Simulation summary

1. a parallel bilayer of GaSe-type InS on ZrSe2 in AbC AbbA stacking, sites lettered from the bottom, anions in capitals, strained to a common lattice: LDA (remark: not checked against measurements) calculated E_gap 0.4 eV
2. perovskite CaTiO3 with 4 K for Ca and 4 Ta for Ti in 8 formula units, one quasi-random cell, stress-free, space group P1: HSE06 on r²SCAN+rVV10 geometries (remark: not checked against measurements) calculated E_gap 3.7 eV
3. rutile cell of 16 TiO2 formula units with 1 Ti replaced with Er and 1 H inserted interstitially, lowest-energy configuration found, zero stress, space group P1: HSE06 on r²SCAN+rVV10 geometries (remark: not checked against measurements; the rutile cell can't hold a distortion that may lower it; 4f levels left out) calculated E_gap 3.5 eV
4. Ba/Mo co-substituted ZrO2 (monoclinic, P21/c) with cation fractions of 3.12% and 3.12%, respectively, fully relaxed, single Zr30BaMoO64 SQS: HSE06 on r²SCAN+rVV10 geometries (remark: not checked against measurements) calculated E_gap (counting any defect levels) 2.7 eV
5. ZrO2 (Pca2₁), (101) film, equibiaxial strain -3% (tensile positive): HSE06 on r²SCAN+rVV10 geometries (remark: not checked against measurements) calculated E_gap 5.5 eV
6. Pbcn-phase HfO2 with Sc and W substituting 6.25% and 3.12% of the cations, respectively, fully relaxed, single Hf29Sc2WO64 SQS: r2SCAN (remark: not checked against measurements) calculated E_gap (counting any defect levels) 3.4 eV
7. polar orthorhombic (Pca21) Hf0.5Zr0.5O2 with Ba on 3.12% of the cation sites and compensating vacancies on 1.56% of the O sites, epitaxially strained to the (001) plane of the polar phase at 0% biaxial strain, in its own lowest-energy orientation, single Zr16Hf15BaO63 SQS: PBEsol (remark: not checked against measurements) calculated E_gap (counting any defect levels) 3.8 eV
8. zinc blende BeO, under no external stress: PBEsol (remark: the same calculation in HSE06 missed its lab check) calculated E_gap 6.7 eV
9. a (100) superlattice of anatase TiO2 and HfO2, 3 and 1 cation planes in turn, stress-free, space group P21/m: DD-PBE0 on r²SCAN+rVV10 geometries (remark: not checked against measurements) calculated E_gap 3.7 eV
10. ZrS2 monolayer on a polar CuInP2Se6 monolayer, cells: √3×√3 on 1×1, rotation: 30°, strained to fit: polar layer, its dipole: toward ZrS2, its contact side: with Cu: rev-vdW-DF2 (remark: not checked against measurements; rough, as the gap is nearly or fully closed) calculated E_gap 0.1 eV
11. layered hexagonal (held flat) Zn0.67Mg0.33O with Ge on 4.17% of the cation sites and compensating vacancies on 4.17% of the cation sites, stress-free, one quasi-random Zn28Mg16Ge2O48 cell: HSE06 on r²SCAN+rVV10 geometries (remark: this method missed its lab check) calculated E_gap (counting any defect levels) 2.9 eV
12. HfO2 (polar orthorhombic, Pca2_1) co-doped with La on 3.12% and Y on 3.12% of cation sites, with charge-compensating vacancies on 1.56% of the O sublattice, fully relaxed, single Hf30LaYO63 SQS: HSE06 (remark: not checked against measurements) calculated E_gap (counting any defect levels) 5.1 eV